zinc-blende ZnO, H_O center, 1 of 16 replaced by BLYP+D3 (remark: doubtful) → substitution energy E_sub 4.72 eV